Simulation summary

isolated slab with 6 metal-atom layers built from bulk P42/nmc HfO2 in the (101) orientation, indexed on a 3.6 × 3.6 × 5.2 Å cell, bare, doped with 1 La for Hf and 1 F for O per 45 Å² cell, dopants in the outermost cation layer by r²SCAN+rVV10 (remark: this method missed its lab check; the doped film is only metastable; the doped film is only metastable with the dopants in the middle) -> segregation energy E_seg relative to the centre of the film (negative if favourable) -2.307 eV per La